Formula & Case & Method & Remark & Shortest bond length Zr-N [Å] & Longest bond length Zr-N [Å] & Bond length Zr-O [Å] & Shortest bond length Zr-O (to the surface) [Å] & Longest bond length Zr-O (to the surface) [Å] & Height above the adsorbate-free surface's top heavy atom [Å] \\
\hline
hydroxylated monoclinic ZrO$_{2}$($\bar{1}$11) surface (4.5 bridging OH/nm²) & Zr atom (in C6H17N2OZr; bonded to 2 N and O, and to 2 O of the surface) of the adsorbed product of the step O-Zr(NEtMe)3* + H2O → O-Zr(NEtMe)2(OH)* + HNEtMe (earlier: Zr(NEtMe)4 binds at O-H and loses NEtMe as HNEtMe), coverage 0.75 per nm² & r2SCAN+rVV10 & the product may have lower forms & 2.09 & 2.21 & 2.09 & 1.91 & 2.20 & 1.2 \\